DFT results

DFT (r2SCAN) predicts that ZrO2:(Ca,Ta) in the polar Pca2₁ phase, on 3.12% and 6.25% of cation sites respectively (fully relaxed, one Zr29Ta2CaO64 SQS, lowest unconstrained polarization switching pathway found for 32 f.u.) (remark: not checked against measurements) has a switching barrier of 33.0 meV per formula unit. DFT (r2SCAN) predicts that polar orthorhombic (Pca21) HfO2 with Ca on 3.12% of the cation sites and compensating vacancies on 1.56% of the O sites ((111) film at 0% biaxial strain, one quasi-random Hf31CaO63 cell, uniform polarization reversal with oxygen crossing the cation planes, through Pbcm) (remark: not checked against measurements) has a switching barrier of 177.3 meV per formula unit, an energy of the reversed state relative to the start, with the dopants left in place of -0.1 meV per formula unit and a spontaneous polarization (half the charge switched along c) of 67.7 μC/cm². DFT (r2SCAN) predicts that polar orthorhombic (Pca21) ZrO2 with Si on 3.12% of the cation sites and uncompensated vacancies on 1.56% of the O sites (stress-free, one quasi-random Zr31SiO63 cell, uniform polarization reversal with the polar and spacer layers swapping roles) (remark: not checked against measurements) has a switching barrier of 33.8 meV per formula unit, an energy of the reversed state relative to the start, with the dopants left in place of 26.1 meV per formula unit and a spontaneous polarization (half the charge switched along c) of 46.1 μC/cm². DFT (LDA) predicts that wurtzite Al0.67Sc0.33N alloyed with In at 2.08% of the cation sites (zero external stress, single Al31Sc16InN48 SQS cell, concerted ferroelectric switching via layered hexagonal geometry) (remark: not checked against measurements) has a switching barrier of 51.9 meV per formula unit, an energy of the reversed state relative to the start, with the dopants left in place of 5.7 meV per formula unit and a spontaneous polarization (half the charge switched along c) of 109.4 μC/cm².